Simulation summary

GdYO4 (C2/m), C2/m order with 64% unlike pairs; MACE-MPA-0 (machine-learned potential); polycrystalline transverse sound velocity: 2.772 km/s; elastic Debye temperature θ_D: 389.6 K
trigonal ZnPtF6 (zinc platinum fluoride) (No. 163); TM; computed minimum direct band gap: 2.357 eV